Nb$_{4}$W$_{3}$ in No. 8, (0 1 0) facet, thickness t = 6.4 Å by DFT-HSE06 -> calculated band gap 0.00 eV
TiMo$_{2}$SiC$_{4}$ in No. 156, (11$\bar{2}$0) facet, thickness t = 6.6 Å by DFT-r2SCAN -> electron affinity 4.18 eV